Computed values

Compound; Case; Functional; Remark; Result
the reaction cyclo[CCH(O)CHCHCHCH]* → cyclo[CCCH(O)CHCHCH]* + H* on Rh(211); -; r²SCAN+rVV10//rev-vdW-DF2; "not checked against measurements; the slab's lower magnetic state isn't used"; ΔrE for separately adsorbed species -0.16 eV
vacant N site near the interface of Si3N4 on both polar faces of GaN; 1.4 Å deep in GaN from interface 1, the Ga-polar (0001) face of GaN in contact with Si3N4, 4-fold Ga coordinated; r2SCAN meta-GGA; "one site in one model; shallow levels aren't counted"; "equilibrium charge state with EF = E_VBM of GaN 1 e; q(EF = E_CBM), GaN 0.00 e"
zinc monoxide; P_O; HSE06 hybrid DFT; "the host's gap may be too narrow; not checked against measurements"; "transition level (4+/3+) above Ev 1.39 eV; transition level (4+/3+) below Ec 1.15 eV; transition level (3+/+) above Ev 1.39 eV; transition level (3+/+) below Ec 1.15 eV; donor level (+/0) above Ev 1.43 eV; donor level (+/0) below Ec 1.12 eV"
Ru (0001), bare; "reaction [C5H6O2]H* + HfCpCl3 → [C5H6O2]Hf(C5H5)Cl2* + HCl (HfCpCl3 = trichloro(cyclopentadienyl)hafnium) at a full inhibitor layer of acetylacetone (enol) (bound by Hacac → C5H7O2* + ½ H2; 2.5 per nm²), supercell area of 1.57 nm²"; rev-vdW-DF2//r²SCAN+rVV10; "not checked against measurements; from a constrained structure, not a true saddle; the products lie above the transition state"; apparent activation energy relative to the separated reactants 0.00 eV
H⁻ formation from gaseous H2NO by electron-induced ion-pair dissociation, leaving HNO⁺; -; B2GP-PLYP-D3(BJ)//ωB97X-D3(BJ); not checked against measurements; thermodynamic threshold energy at 0 K 12.24 eV
H_O in a-InGaO (In:Ga = 2:1); -; HSE06 (relaxed in HSE06); "a learned potential made the glass; not checked against measurements; leaves out levels buried in the valence band; some of its traps are shallow in r2SCAN, and may ionise in a larger cell"; site-to-site standard deviation of the filled Kohn-Sham defect level, q = -1 0.32 eV
amorphous SiO2 with 4.1 OH per nm²; "MoO2Cl2 adsorbed on a full inhibitor layer of butyl(dimethylamino)dimethylsilane (bound by SiMe2(nBu)(NMe2) + H* → SiC6H15* + C2H7N; 2.1 per nm²), 1.45 nm² cell, gas at 10 Pa"; transition-state theory on HSE06-D3(BJ)//r²SCAN+rVV10; "not checked against measurements; one patch of a glass that a learned potential made; the slab has a lower form; with estimated vibrations"; lg θeq for molecular adsorption at 400 °C, with no reactions considered -8.2
amorphous InGaZnO4 of low density (5.53 g/cm³); O atom (bonded to 1 In, 2 Ga and 1 Zn at 1.86 to 2.29 Å), defect-free, quenched sample 4; r²SCAN with semicore states; "such values missed their lab check; a learned potential made the glass"; ¹⁷O NMR quadrupolar coupling parameter C_Q -1.70 MHz